DFT results

Cs2Pd3Se4 (Fmmm) / HSEsol / calculated direct gap Eg^dir 2.15 eV / D_calc 5.83 g/cm³ / ΔE vs. competing phases -106 meV per atom
LaScN2 (P6_3/mmc) / HSE06 / calculated direct gap Eg^dir 1.83 eV / D_calc 6.19 g/cm³ / ΔE vs. competing phases 154 meV per atom